| Formula | Symmetry | Functional | Remark | Highest-frequency Γ mode without LO–TO splitting [cm^-1] |
|---|---|---|---|---|
| La₃TiAl₂O₉ | P3̄m1 | MACE-MPA-0 (machine-learned potential) | without LO-TO splitting | 738 |
| HfNb₆C₂N₅ | Imm2 | PET-MAD-S 1.6 (machine-learned potential) | without LO-TO splitting | 615 |
| Sc₂BiSe | Pmmn | HSE06 | without LO-TO splitting | 245 |
| MgLa₂SiO₆ | R3̄ | MACE-MPA-0 (machine-learned potential) | without LO-TO splitting | 705 |
| TaNiGa | F4̄3m | SevenNet-l3i5 (machine-learned potential) | without LO-TO splitting | 234 |
| Zr₅MnRh₄ | P4/mmm | GGA-PBEsol | without LO-TO splitting | 246 |
| C₁₀H₄F₃NO₂S | P2₁/c | HSE06+D3(BJ) | without LO-TO splitting | 3287 |
| CeNiSi | P63/mmc | r²SCAN | without LO-TO splitting | 329 |
| Sr₄IrAg₃ | R3̄m | HISS | without LO-TO splitting | 135 |
| Mg2SiSe4 | P-3m1 | MACE-MPA-0 (machine-learned potential) | without LO-TO splitting | 426 |
| YWN₃ | C2/m | MACE-MPA-0 (machine-learned potential) | doubtful: it relaxed to a cell whose proportions differ from the given one's by over 8%; without LO-TO splitting | 887 |
| Ni4AgCu | Amm2 | PET-OMat-S (machine-learned potential) | without LO-TO splitting | 264 |
| Y2MnRu2 | Immm | MACE-MPA-0 (machine-learned potential) | without LO-TO splitting | 183 |
| ordered Mo₀.₅W₂.₅Ta | Pm | MACE-MPA-0 (machine-learned potential) | without LO-TO splitting | 220 |
| MgTiF₆ (magnesium hexafluorotitanate) | P3̄1c | PET-MAD-S 1.6 (machine-learned potential) | without LO-TO splitting | 701 |
| MoFeIrGe | F-43m | PET-OMat-S (machine-learned potential) | not the ground state; without LO-TO splitting | 204 |